At the HSE06 ΔSCF on r2SCAN geometries level, an In atom (with a share of the trapped electrons; neighbours O at 2.11, 2.17 and 2.25 Å; nearest metal Zn at 2.56 Å; 3.93 Å from the defect) at interstitial H (charge -1; as a hydroxyl; nearest metals Ga at 2.3 Å, In at 2.4 Å, Ga at 2.4 Å, Ga at 2.6 Å and In at 3.0 Å) in amorphous InGaZnO4 (remark: not checked against measurements; a learned potential made the glass; metals trap two of the electrons, and in HSE06 such forms are almost never as stable as charge +1; includes a lasting rearrangement of the glass; without the cell's charged background, about 0.2 eV higher per unit of positive charge) shows an indium 3d core-level binding energy minus its mean value in the film without defects of -0.46 eV.